Compound	Space group	System	Theory	Remark	Result
platinum dialuminide	Fm-3m	Co_Pt defect	optB86b-vdW on r²SCAN geometries	not checked against measurements	solution energy (against bulk Co and bulk Pt) 1.81 eV
outward migration of N at the Si-terminated (021) surface of C49-TiSi2	-	axes a < c < b, 1.2 N atoms/nm², from its most stable site up to 2.37 Å deep to that on the surface	r²SCAN+rVV10 + harmonic transition-state theory on rescaled rev-vdW-DF2 geometries and vibrations	not checked against measurements; the real surface would probably be partly covered by its own adatoms	log10 of the rate constant in s⁻¹ (200 °C) 3.1; log10 of the rate constant in s⁻¹ (300 °C) 4.8; log10 of the rate constant in s⁻¹ (400 °C) 6.1
amorphous In-Ga-Zn oxide (In:Ga:Zn = 1:2:1)	-	O atom (of a hydroxyl; neighbours Zn at 2.06 Å (which has 4 O), In at 2.20 Å (6 O), In at 2.32 Å (6 O); H at 0.983 Å; 0.98 Å from the defect) at interstitial H (charge +1; as a hydroxyl; nearest metals Zn at 2.4 Å, Ga at 2.4 Å, In at 2.6 Å, In at 2.6 Å and In at 2.7 Å)	LAK on r²SCAN geometries	such values missed their lab check; a learned potential made the glass	quadrupole coupling C_Q of ¹⁷O -5.33 MHz; field-gradient asymmetry η 0.48
cyclo[C(CH3)CHCCHCH](ads) → cyclo[C(CH2)CHCCHCH](ads) + H(ads) on Al-terminated ZrAl3(110) (D0_23 structure)	-	-	harmonic transition-state theory on optB88-vdW//rev-vdW-DF2	the same calculation in rev-vdW-DF2 missed its lab check on barriers	log10 of the forward rate constant in s⁻¹ (200 °C) 1.7; log10 of the forward rate constant in s⁻¹ (300 °C) 3.5; log10 of the forward rate constant in s⁻¹ (400 °C) 4.8; log10 of the backward rate constant in s⁻¹ (300 °C, per site at unit coverages) 6.2